Computed values

- CaTiIrO6 (space group P-31c): DFT-r2SCAN heat of formation -2.20 eV per atom